## Zn₂AgTi (Fm-3m)
HSE06 results
volume: 15.5 Å³/atom

## TaCu5 (P-62m)
MACE-MPA-0 (machine-learned potential) results
volume: 13.0 Å³/atom

## WNbTe₅ (P2₁/m)
rev-vdW-DF2 results
volume: 27.0 Å³/atom

## In₂Cu₂Pd (R-3m)
optB88-vdW results
volume: 17.2 Å³/atom

## Pb₂SSe (P4/mmm)
PBEsol results
volume: 27.0 Å³/atom

## Ni7Ge (P-6m2), +2.4% biaxial strain in the (0001) plane
PBEsol results
volume: 11.0 Å³/atom

## NiRu₃W₂ (Cm)
r2SCAN+rVV10 results
volume: 13.8 Å³/atom

## Rb₃SeO₄F (I4/mcm)
SevenNet-0 (machine-learned potential) results
volume: 20.4 Å³/atom

## Ge2H6O2S (Cmcm), -2.25% uniaxial strain along [010]
r2SCAN+D3(BJ) results
volume: 13.8 Å³/atom

## GaNi₆Co (P4/mmm)
MACE-MPA-0 (machine-learned potential) results
volume: 11.2 Å³/atom

## Bi₄TiZrRb₄ (I222)
PET-OMat-S (machine-learned potential) results
volume: 45.4 Å³/atom

## AgGdOSe (P4/nmm), biaxial ε∥ = +3%, (001) plane
PET-OMat-S+D3(BJ) (machine-learned potential) results
volume: 18.5 Å³/atom